Calculated properties

Crystal & Case & Theory & Remark & d(Ir–O) at the transition state for the bond being cleaved [Å] & abs(ν$_{imag}$) at the TS, rigid slab [cm⁻¹] & net Bader charge of the adsorbate at the transition state [e] & ZPE correction to E$_{a}$,fwd [eV] \\
\hline
dissociation of Ir(acac)3* into Ir(acac)2* and acac* on Ir(211) with 2.2 preadsorbed B atoms per nm² & 1.82 nm² cell, acac: acetylacetonate & rev-vdW-DF2 & DFT didn't follow the whole path & 2.01 & 118 & -0.42 & -0.08 \\